Simulation summary

CdP2 (Pna21), Ga substituting for P (site 2 of 2), 1 in 16 / DFT (PBEsol) / substitution energy 1.27 eV
Y₃GeTe₂ (#71), (100) facet, t_film = 8.4 Å / SOGGA / work function 3.39 eV
Co₂NiAl₃ (#123), (110) facet, t_film = 8.0 Å / r2SCAN+rVV10 / surface energy 2.37 J/m2
2H-WTe₂ (#194), Pt_W, site fraction 1/8 / DFT (PBEsol) (remark: doubtful: it includes the strain energy of another functional's geometry) / substitution energy 0.86 eV
FeSeO₄ (#31), N_O (site 1 of 3), 6.25% N doping / hybrid DFT (HSE06) (remark: not the ground state) / theoretical gap between filled and empty levels 1.540 eV / net spin moment of the cell 17 μB / largest spin moment on one atom 4.108 μB
Zr3FeN (Cmcm), (110) surface, 12.5 Å film / SG4 / density of states within about 0.2 eV of the Fermi level 0.759 states/eV per atom
MgAg₈Sn₂ (#12) / BEEF-vdW (remark: doubtful: it includes the strain energy of another functional's geometry) / energy of formation -0.02 eV/atom
Mo₂P₃ (#12) / DFT (PBEsol) / density of states within about 0.4 eV of the Fermi level 0.399 states/eV per atom
Sr2CaBN3 (P4/mmm), (110) surface, 10.4 Å film / hybrid DFT (HSE06) / mean distance to the nearest neighbour 1.934 Å / distance between the film's outermost nuclei 8.039 Å / shortest distance between two atoms 1.344 Å
Pu₂Pt (#62) / DFT (r2SCAN) / net moment 3.87 μB/atom
Gd₂O₃ (#206), Zr_Gd (site 1 of 2), site fraction 1/16 / DFT (r2SCAN) (remark: doubtful) / net spin moment of the cell 105 μB / largest spin moment on one atom 6.923 μB
CoCu₂Al₄ (#12), Ag_Cu, site fraction 1/10 / hybrid DFT (HSE06) / substitution energy 0.42 eV
ordered CdS₀.₂Se₀.₈ (#82), (100) facet, t_film = 14.3 Å / DFT (r2SCAN) / electron affinity 4.88 eV
BaBi₂F₁₂ (#2), neutral Va_F (site 5 of 6), periodic cell with 30 atoms / SCAN0 (remark: doubtful: a label or description may not fit the structure that was computed) / theoretical widest gap near the Fermi level 3.485 eV / theoretical gap between filled and empty levels 2.775 eV
Au3AgIn5 (I-4m2), (100) surface, 4.6 Å film / hybrid DFT (HSE06) / theoretical band gap 0.00 eV
Mn₂Rh₃Ge (#65), (010) facet, t_film = 19.2 Å / hybrid DFT (HSE06) / theoretical band gap 0.00 eV
Ba₂SnBi₂ (#36), (100) facet, t_film = 4.7 Å / hybrid DFT (HSE06) / ionization energy 3.94 eV
Pt3Pd3S11Cl (P1), far pair / r2SCAN+D3(BJ) / interaction energy of the pair (negative for attraction) 0.033 eV
Mg2Ir3Zn3 (Amm2) / r2SCAN-L / density of states within about 0.4 eV of the Fermi level 0.529 states/eV per atom
Ag₂CuSbS₄ (#121), Te_S, site fraction 1/16 / DFT (LDA) / density of states within about 0.4 eV of the Fermi level 0.227 states/eV per atom
Hf2PtSe4Te2, neutral Te vacancy (next to 3 Hf) in a sheet, 27-atom cell / HISS (remark: doubtful) / electron affinity 4.85 eV
Cs₃RbCu₂As₂ (Pm, #6), substitutional K on the Rb site, site fraction 1/4 / hybrid DFT (HSE06) / theoretical widest gap near the Fermi level 1.582 eV / theoretical gap between filled and empty levels 1.582 eV
Ti2Al (I4/mmm) / DFT (r2SCAN) / density of states within about 0.4 eV of the Fermi level 0.763 states/eV per atom
SrCo4Ge6 (I-42m) / DFT (r2SCAN) / density of states within about 0.4 eV of the Fermi level 0.393 states/eV per atom
MgCd4S5 (R3m), (11-20) surface, 6.2 Å film / hybrid DFT (HSE06) / ionization energy 6.53 eV
MgLa₂Y (#119) / DFT (PBEsol) / density of states within about 0.2 eV of the Fermi level 1.418 states/eV per atom / mean Fermi velocity 2.739 10⁵ m/s / shear modulus (Hill average) 18.48 GPa / Young's modulus (Hill average) 47.04 GPa / elastic constant C11 47.49 GPa / elastic constant C12 31.98 GPa
SnTaNbO₆ (#8) / mBEEF (remark: doubtful) / hole mass (harmonic mean over directions) 2.508 m_e
ScPtCu (#107), (100) facet, t_film = 5.0 Å / DFT (PBEsol) (remark: doubtful) / density of states within about 0.2 eV of the Fermi level 0.798 states/eV per atom
Ru₃Ga₂Al (#65), (100) facet, t_film = 4.2 Å / AM05 / theoretical band gap 0.00 eV
TaPd₃ (#59), (001) facet, t_film = 4.8 Å / MS-PBEl (remark: doubtful: it includes the strain energy of another functional's geometry) / surface energy 1.71 J/m2
Cu₂SnBr₆ (#148) / HSE06+D3 / theoretical smallest direct gap 1.629 eV
Ti₂Sn₃S₆Se₄ (#12), 2D sheet, 1 layer thick / rVV10 / density of states within about 0.2 eV of the Fermi level 0.168 states/eV per atom